Formula	Symmetry	System	Theory	Remark	Hole mass (harmonic mean over directions) [m_e]
berlinite AlPO4	P3121	+2.4% shear strain between [1-100] and [11-20]	optB88-vdW	doubtful	3.894
ScGe2SbTe5	P3m1	-1.5% biaxial strain in the (0001) plane	LDA	-	0.125